surface reaction RuCl2(CO)3* + O* ⟶ RuCl2(CO)2* + CO2* on the Ru(0001) slab; harmonic transition-state theory on RPBE//rev-vdW-DF2 (remark: the saddle is only one stage's, and another may be higher; DFT didn't follow the whole path; further bonds break past the saddle); log₁₀(k1/s⁻¹), forward step, per site with θ = 1 for each adsorbed reactant, T = 200 °C: -7.1; log₁₀(k1/s⁻¹), forward step, per site with θ = 1 for each adsorbed reactant, T = 300 °C: -3.7; log₁₀(k1/s⁻¹), forward step, per site with θ = 1 for each adsorbed reactant, T = 400 °C: -1.4; lg(k_rev/s⁻¹) at 300 °C, site-normalised, unit coverages: 4.8